Calculated properties

According to DFT (r2SCAN), Sc6MoO12 [R-3, no. 148] has a position of the strongest Raman peak above 50 cm⁻¹ of 804 1/cm, a Raman scattering efficiency of the strongest peak above 50 cm⁻¹ of 723.5 10⁻⁹ per cm and steradian, a total Raman dS/dΩ (non-LO modes with ω > 50 cm⁻¹) of 1865.8 10⁻⁹ per cm and steradian, a fraction of the total integrated Raman intensity in the strongest peak of 39 % and a highest Γ-point phonon frequency without LO–TO splitting of 804 1/cm.
According to r2SCAN+U, Zn2Mo3O8 [P6_3mc, no. 186] has a position of the strongest Raman peak above 50 cm⁻¹ of 462 1/cm, a Raman scattering efficiency of the strongest peak above 50 cm⁻¹ of 687.6 10⁻⁹ per cm and steradian, a total Raman dS/dΩ (non-LO modes with ω > 50 cm⁻¹) of 4192.2 10⁻⁹ per cm and steradian, a fraction of the total integrated Raman intensity in the strongest peak of 16 % and a highest Γ-point phonon frequency without LO–TO splitting of 847 1/cm.